Si₂N₂O, N recoil, sinoite structure, axes c < b < a, PKA bonded to 3 Si, 200-atom supercell, 0 K, recoil about 3° off [001] and 63° from the nearest bond direction, impact parameter 0.2 Å to the N atom 4.8 Å ahead, single trajectory at 61.6 eV PKA energy by r2SCAN molecular dynamics => number of N lattice sites left unoccupied 0.00, number of O lattice sites left unoccupied 1, number of Si lattice sites left unoccupied 0.00, final count of defect atoms (interstitials + shifted atoms + antisites) 2, like-atom replacement count 2, distance between the initial and final positions of the primary knock-on atom (PKA) 3.1 Å